Computed values

According to binary-encounter-Bethe (BEB) theory on Hartree-Fock orbitals with an ωB97M-V threshold, gaseous Mg(OH)(acac) (name: (acetylacetonato)(hydroxo)magnesium) (remark: this method missed its lab check) has a peak total electron-impact ionisation cross-section of 17.2 Å².
At the rev-vdW-DF2 on r2SCAN+rVV10 geometries level, one Mn atom on free-standing monolayer 1T-SnS2 with one S vacancy in the upper face (remark: not checked against measurements; may not be converged; a trap on the path costs more to leave; from below, a trap on the path costs more to leave; assumes that the spin changes freely) shows an activation energy for passing through the sheet from above, starting from the landing site of 0.28 eV and an Ea for penetration of the sheet from below, from the landing site of 1.03 eV.
At the r2SCAN level, the Se_O defect in cubic scandia in Ia-3 shows a Bader charge of the Se atom in charge state +6 of 1.95 e, a Bader charge of the Se atom in charge state +4 of 0.90 e, a Bader charge of the Se atom in charge state +2 of -0.21 e, a Bader charge of the Se atom in charge state 0 of -1.13 e and a Bader charge of the Se atom in charge state -2 of -1.15 e.
At the r2SCAN+rVV10 on r2SCAN geometries level, the recoil ejection of Br from the surface of p(2×2)-reconstructed Ge(100) slab (initially adsorbate-free, tilted dimers) with HBr added at an areal density of 4.7 nm⁻² (1.28 nm² slab at 0 K, outermost Br launched along the outward normal, 1 bond to substrate Ge) (remark: the same calculation in r2SCAN missed its lab check on differences between elements' cohesive energies) shows a neutral Br removal energy at frozen geometry of 3.44 eV.